Computed values

r2SCAN, contact part gives FePtIrTe5 (P3m1) (element: Fe) a Fermi contact field at the iron nucleus of 7.1 T.